DFT results

compound, symmetry, system, theory, remark, result
beta-silicon carbide, -, "B on the Si site, net spin 1 μB at charge 0 and 0 μB at charge -1", DD-r2SCAN, -, "ΔQ in the one-dimensional configuration coordinate diagram (0/-1) 1.91 amu^½ Å; largest atom displacement on changing charge state, 0/-1 0.38 Å"
ordered Hf0.5Zr0.5O2, Pc, "H in an interstitial position adjacent to Y on the Zr site, net spin 1 μB at charge +1 and 0 μB at charge 0, in a metastable form at charge 0", r2SCAN, the same atoms are lower as another defect; one charge would lose its carrier to a band, "ΔQ in the one-dimensional configuration coordinate diagram (+1/0) 2.47 amu^½ Å; largest atom displacement on changing charge state, +1/0 0.15 Å"
zinc telluride, -, "Sb on the Zn site, net spin 1 μB at charge +2 and 0 μB at charge +1", HSE06, -, "ΔQ in the one-dimensional configuration coordinate diagram (+2/+1) 2.38 amu^½ Å; largest atom displacement on changing charge state, +2/+1 0.08 Å"
gallium nitride, -, "H in an interstitial position adjacent to Sn on the Ga site, net spin 1 μB at charge +1 and 0 μB at charge 0, in a metastable form at charge +1", HSE06, one charge is never the lowest (negative U), "ΔQ in the one-dimensional configuration coordinate diagram (+1/0) 1.96 amu^½ Å; largest atom displacement on changing charge state, +1/0 0.28 Å"
cadmium telluride, -, "vacant Cd site, net spin 0 μB at charge 0 and 1 μB at charge -1", HISS, one charge is never the lowest (negative U), "ΔQ in the one-dimensional configuration coordinate diagram (0/-1) 20.53 amu^½ Å; largest atom displacement on changing charge state, 0/-1 1.12 Å"
magnesium oxide, -, "Sn on the Mg site, net spin 0 μB at charge +2 and 1 μB at charge +1", HISS, one charge is never the lowest (negative U), "ΔQ in the one-dimensional configuration coordinate diagram (+2/+1) 1.38 amu^½ Å; largest atom displacement on changing charge state, +2/+1 0.13 Å"
hexagonal lanthanum oxide, -, "interstitial O, net spin 0 μB at charge 0 and 1 μB at charge -1, in a metastable form at charge -1", HSE06, one charge is never the lowest (negative U), "ΔQ in the one-dimensional configuration coordinate diagram (0/-1) 2.74 amu^½ Å; largest atom displacement on changing charge state, 0/-1 0.10 Å"
IGZO, P2/m, "vacant Zn site adjacent to N on the O site, with its cations ordered, on the O site with 3 In + 1 Zn neighbours at a mean 2.12 Å, and after taking an electron on the O site with 2 Ga + 2 Zn neighbours at a mean 1.99 Å, net spin 0 μB at charge +3 and 1 μB at charge +2", HISS, it has rearranged away from the named sites; the same atoms are lower as another defect; an unsure charge correction, "ΔQ in the one-dimensional configuration coordinate diagram (+3/+2) 4.94 amu^½ Å; largest atom displacement on changing charge state, +3/+2 0.37 Å"
quartz (silica), P3_221, "K in an interstitial position adjacent to C on the O site, net spin 0 μB at charge +3 and 1 μB at charge +2", r2SCAN, it has rearranged away from the named sites; the same atoms are lower as another defect; the pair isn't bound at some charges; an unsure charge correction, "ΔQ in the one-dimensional configuration coordinate diagram (+3/+2) 8.12 amu^½ Å; largest atom displacement on changing charge state, +3/+2 0.71 Å"
beta-silicon nitride, P6_3/m, "Ti on the Si site adjacent to C on the Si site, net spin 1 μB at charge -1 and 0 μB at charge -2, in a metastable form at charge -1", HSE06, the spin is unsure, "ΔQ in the one-dimensional configuration coordinate diagram (-1/-2) 1.97 amu^½ Å; largest atom displacement on changing charge state, -1/-2 0.32 Å"
monoclinic hafnium oxide, P2_1/c, "Si on the Hf site adjacent to C on the O site, on the O site with 3 Hf neighbours at a mean 2.08 Å, net spin 1 μB at charge +3 and 0 μB at charge +2", DD-r2SCAN, it has rearranged away from the named sites, "ΔQ in the one-dimensional configuration coordinate diagram (+3/+2) 2.74 amu^½ Å; largest atom displacement on changing charge state, +3/+2 0.26 Å"
aluminum arsenide, -, "O on the As site, net spin 0 μB at charge +1 and 1 μB at charge 0", DD-r2SCAN, -, "ΔQ in the one-dimensional configuration coordinate diagram (+1/0) 2.89 amu^½ Å; largest atom displacement on changing charge state, +1/0 0.50 Å"